formula; space group; method; result
VFeCo2; No. 123; r2SCAN meta-GGA; ΔHf -0.04 eV atom⁻¹
NiIr2; No. 71; r2SCAN meta-GGA; "3d orbital population per Ni atom (occupied states) 8.8; occupied Ni 3d band center relative to the Fermi level -2.05 eV; 5d orbital population per Ir atom (occupied states) 7.9; occupied Ir 5d band center relative to the Fermi level -4.10 eV"
Pd5SiBi; P4/mmm; r2SCAN meta-GGA; N(EF) 0.38 per eV per atom
Zr6CoIn2; No. 189; r2SCAN meta-GGA; average volume per atom 21.6 Å³ per atom